{"formula": "SiSbSe3", "sg": "R-3", "case": "sheet, 1 layer", "xc": "rVV10", "valence band maximum below the vacuum level [eV]": 5.63}
{"formula": "K2MnHgCl6", "sg": "P-1", "case": "(110) surface, 14.4 Å film", "xc": "DFT-HSE06", "remark": "not the ground state", "highest spin moment of any atom [μB]": 4.485}
{"formula": "rhombohedral CuPd3Se6", "sg": "R3", "case": "nickel dopant on a palladium site (site 1 of 3), 1/12 substitution", "xc": "DFT (LDA)", "DOS near E_F (about ±0.4 eV) [states/eV per atom]": 0.462}
{"formula": "triclinic Ga2In3AsNSb3", "sg": "P1", "xc": "DFT-r2SCAN", "volume per atom [A^3/atom]": 26.5}
{"formula": "rhombohedral AlY3O6", "sg": "R-3", "case": "neutral missing aluminum atom (site 1 of 2), 40 atoms per supercell", "xc": "DFT-r2SCAN", "M_tot per cell [μB]": 3, "highest spin moment of any atom [μB]": 0.333}
{"formula": "tetragonal ordered InP0.5Sb0.5(110)", "sg": "I-42d", "case": "4.4 Å thick", "xc": "DFT-r2SCAN", "valence band maximum below the vacuum level [eV]": 5.29}
{"formula": "wurtzite GaAs", "sg": "P63mc", "case": "Bi substituting for Ga, 1 in 18", "xc": "r²SCAN+rVV10", "calculated energy of the lowest unoccupied state relative to the highest occupied state [eV]": 0.159}
{"formula": "tetragonal ZnPdTi2(100)", "sg": "I4/mmm", "case": "3.8 Å thick", "xc": "mBEEF", "vacuum work function [eV]": 3.84}
{"formula": "tetragonal tetratantalum hafnium pentacarbide", "sg": "I4/m", "case": "fluorine dopant on a carbon site (next to 2 Hf and 4 Ta), 1/15 substitution", "xc": "DFT-r2SCAN", "ΔE_sub [eV]": -1.42}
{"formula": "Pd3Au8", "sg": "C2/m", "case": "(001) surface, 9.9 Å film", "xc": "HISS", "calculated electronic band gap [eV]": 0.00}
{"formula": "orthorhombic Pt2Ni2Rh3", "sg": "Cmcm", "xc": "PET-OMat-S (machine-learned potential)", "K_0 [GPa]": 221}
{"formula": "tetragonal YGe2TaO8", "sg": "I-4", "case": "neutral missing oxygen atom (site 1 of 2), 24-atom supercell, elemental reference states", "xc": "DFT-PBEsol", "E_form [eV]": 3.69}